With optB88-vdW, we obtain for Ti2Ir2BiSb in P-4m2 an E_form of -0.48 eV atom⁻¹.
With DFT-r2SCAN, we obtain for rhombohedral SrNi2Si in R-3m a near-Fermi-level density of states (DOS, window half-width ≈ 0.2 eV) of 0.575 states/eV per atom, a ⟨v_F⟩ of 5.114 10⁵ m/s, a direction-averaged Drude plasma frequency of 5.536 eV, a Drude ħω_p (ab-plane component) of 6.675 eV, an ω_p ∥ c of 1.679 eV and a mean ρ_0 × λ over crystal directions of 10.48 10⁻¹⁶ Ω m².
With AM05, we obtain for tetragonal Zr4FeNi in I422 a near-Fermi-level density of states (DOS, window half-width ≈ 0.4 eV) of 1.161 states/eV per atom.
With PET-OMat-S (machine-learned potential), we obtain for orthorhombic Hf2MgN in Cmcm a lowest optical-branch frequency at the BZ center (negative for an imaginary mode) of 60.28 1/cm.
With MACE-MPA-0 (machine-learned potential), we obtain for BeZn4SSe4 in R3m a lowest optical-branch frequency at the BZ center (negative for an imaginary mode) of 40.85 1/cm.
With PBEsol0, we obtain for orthorhombic Cd2HgZnSe4 in Amm2 a calculated band gap E_g of 1.63 eV.
Calculations on rhombohedral Mg3Nb2O8 in R-3m with DFT-PBEsol yield a ⟨ε_∞⟩ of 3.596, a polarization-averaged long-wavelength refractive index of 1.896 and a birefringence (n_e − n_o) of 0.040.
Calculations on orthorhombic Sc2AuAl3 in Pmm2 with GAM yield an E_form of -0.38 eV atom⁻¹.
Calculations on tetragonal LaZn3In in I4mm with DFT-r2SCAN (remark: without LO-TO splitting) yield a highest Γ-point phonon frequency of 185 1/cm.
With DFT-PBEsol, we obtain for rhombohedral MgHgS2 in R3m (remark: without LO-TO splitting) a highest Γ-point phonon frequency of 329 1/cm.
With PET-MAD-S 1.6 (machine-learned potential), we obtain for LiVOsGe in F-43m a speed of sound (longitudinal, polycrystalline) of 5.173 km/s, a transverse elastic wave velocity in the polycrystal of 2.653 km/s and a θ_D from elastic constants of 374.9 K.
With DFT-HSE06, we obtain for Sc3NiIn2 in P4/mmm a near-Fermi-level density of states (DOS, window half-width ≈ 0.2 eV) of 0.439 states/eV per atom, a near-E_F spin polarization of 20.38 % and a maximum local spin moment of 0.463 Bohr magnetons.
With PET-OMAD-S (machine-learned potential), we obtain for delta′-niobium(III) nitride in P63/mmc (under 5 GPa pressure) (remark: without LO-TO splitting) a highest Γ-point phonon frequency of 677 1/cm.
With DFT-HSE06, we obtain for rhombohedral Pb4Se3Te in R3m a calculated band gap E_g of 1.22 eV.
With AM05, we obtain for tetragonal MgAl2GeN4 in I-42m (+1.5% equibiaxial strain in (100)) an E(ε) − E(0) of 3.710 meV atom⁻¹ and an average of the two in-plane principal stresses (tension taken as positive) of 3.488 GPa.
Calculations on GaAlTe2 in Pnma with DFT-r2SCAN yield an E_form of -0.37 eV atom⁻¹.
With HLE16, we obtain for NaCu3S2 in P-3m1 a calculated band gap E_g of 2.88 eV.
Calculations on TiV6Ga in Amm2 with DFT-r2SCAN yield a volume per atom of 13.8 Å³/atom.
Calculations on trigonal CdZn3Se3Te in P3m1 with DFT-PBEsol (remark: without LO-TO splitting) yield a highest Γ-point phonon frequency of 222 1/cm.
With DFT-HSE06, we obtain for Nb4Pd in C2/m a lowest optical-branch frequency at the BZ center (negative for an imaginary mode) of 75.94 1/cm.
Calculations on trigonal GaAl5N6 in P3m1 (-3% strain applied along the [0001] axis) with DFT-r2SCAN yield an E(ε) − E(0) of 13.55 meV atom⁻¹ and a uniaxial tensile stress (negative in compression) of -13.41 GPa.
Calculations on tetragonal Au2Cu2SnSb in I4mm (-1% equibiaxial strain in (001)) with MACE-MPA-0 (machine-learned potential) (remark: without LO-TO splitting) yield a highest Γ-point phonon frequency of 154 1/cm.
With DFT-PBEsol, we obtain for monoclinic Ba4ClF7 in Pm a B_0 of 29 GPa.
With PET-MAD-S 1.6 (machine-learned potential), we obtain for BaSc2As2 in I4/mmm a B_0 of 49 GPa.